{"formula": "Ir(CH₂CHCH₂)(CO)* → Ir(CO)* + CH₂CHCH₂* on Ir(100)", "xc": "harmonic transition-state theory on RPBE//rev-vdW-DF2", "log10 of the forward rate constant in s⁻¹ (200 °C)": 10.0, "log10 of the forward rate constant in s⁻¹ (300 °C)": 10.6, "log10 of the forward rate constant in s⁻¹ (400 °C)": 11.0, "log10 of the backward rate constant in s⁻¹ (300 °C, per site at unit coverages)": 9.0}
{"formula": "reaction AlH(CH₃)₂* → AlH(CH₃)* + CH₃* on Al/Ni-terminated NiAl(110) precovered with 7.5 Cl per nm²", "case": "supercell area of 0.94 nm²", "xc": "harmonic transition-state theory on rev-vdW-DF2", "remark": "this method missed its lab check on clean surfaces' barriers; the layer rearranges into a higher form than its reference, and a lower one may exist", "log10 of the forward rate constant in s⁻¹ (200 °C)": 8.6, "log10 of the forward rate constant in s⁻¹ (300 °C)": 9.3, "log10 of the forward rate constant in s⁻¹ (400 °C)": 9.7}